DFT results

ZrGe<sub>2</sub>S<sub>5</sub>Te (space group Cm, no. 8) | rVV10 | ΔE<sub>f</sub>: -0.62 eV atom⁻¹
Ni<sub>2</sub>YbSi<sub>2</sub> (space group I4/mmm, no. 139) | MACE-MPA-0 (machine-learned potential) | ΔE<sub>f</sub>: -0.72 eV atom⁻¹
Ca<sub>6</sub>SeS<sub>4</sub> (space group C2/m, no. 12) | HSE06 | ΔE<sub>f</sub>: -2.05 eV atom⁻¹
Sr3NF3 (space group Pm-3m) | PET-MAD-S 1.6 (machine-learned potential) | ΔE<sub>f</sub>: -2.97 eV atom⁻¹
WZrSSe<sub>3</sub> (space group P3m1, no. 156) | HSE06 (remark: doubtful: it includes the strain energy of another functional's geometry) | ΔE<sub>f</sub>: -0.97 eV atom⁻¹
Y3PBi2 (space group P-3m1) | RPA@r²SCAN | ΔE<sub>f</sub>: -1.30 eV atom⁻¹
TiW<sub>4</sub>N<sub>5</sub> (space group P-6m2, no. 187) | HSE06 | ΔE<sub>f</sub>: -0.43 eV atom⁻¹
YRhAu2 (space group I4/mmm) | rev-vdW-DF2 (remark: doubtful: it includes the strain energy of another functional's geometry) | ΔE<sub>f</sub>: -0.68 eV atom⁻¹
ordered PtSi<sub>0.5</sub>Ge<sub>1.5</sub> (space group P3m1, no. 156) | r²SCAN+rVV10 | ΔE<sub>f</sub>: -0.07 eV atom⁻¹
Ga<sub>6</sub>PdY (space group P4/mmm, no. 123) | optPBE-vdW | ΔE<sub>f</sub>: -0.39 eV atom⁻¹
Sc4In3N7 (space group R-3m) | vdW-DF2 (remark: doubtful: it includes the strain energy of another functional's geometry) | ΔE<sub>f</sub>: -0.91 eV atom⁻¹
ordered MgS<sub>0.25</sub>Te<sub>0.75</sub> (space group Amm2, no. 38) | PBEsol | ΔE<sub>f</sub>: -0.93 eV atom⁻¹
PtTiGe (space group P-6m2, no. 187) | SevenNet-l3i5 (machine-learned potential) | ΔE<sub>f</sub>: -0.74 eV atom⁻¹
InNa<sub>3</sub>P<sub>2</sub>O<sub>8</sub> (space group C2/m, no. 12) | BLYP (remark: doubtful: it includes the strain energy of another functional's geometry) | ΔE<sub>f</sub>: -2.20 eV atom⁻¹
AlPS<sub>4</sub> (space group I222, no. 23) | MS-PBEl (remark: doubtful: it includes the strain energy of another functional's geometry) | ΔE<sub>f</sub>: -0.61 eV atom⁻¹
NaRhTe2 (space group R-3m) | LDA | ΔE<sub>f</sub>: -0.55 eV atom⁻¹
AlW<sub>2</sub>C (space group P6<sub>3</sub>/mmc, no. 194) | HSE06 | ΔE<sub>f</sub>: 0.03 eV atom⁻¹
AlWS<sub>4</sub> (space group Cmmm, no. 65) | PBEsol | ΔE<sub>f</sub>: -0.61 eV atom⁻¹
RbK3Br4F4 (space group Amm2) | SevenNet-0 (machine-learned potential) | ΔE<sub>f</sub>: -1.87 eV atom⁻¹
AlTlCu<sub>2</sub>Se<sub>3</sub>S (space group P1, no. 1) | r²SCAN+SOC | ΔE<sub>f</sub>: -0.54 eV atom⁻¹
SnCu<sub>4</sub>Ni (space group F-43m, no. 216) | PBEsol | ΔE<sub>f</sub>: 0.07 eV atom⁻¹
HfZrAsP (space group P63mc) | LDA (remark: doubtful: it includes the strain energy of another functional's geometry) | ΔE<sub>f</sub>: -1.37 eV atom⁻¹
BiAgLi<sub>2</sub>S<sub>4</sub> (space group I-42m, no. 121) | r²SCAN | ΔE<sub>f</sub>: -0.62 eV atom⁻¹
TiAg<sub>2</sub>F<sub>6</sub> (space group P-31m, no. 162) | r²SCAN | ΔE<sub>f</sub>: -2.60 eV atom⁻¹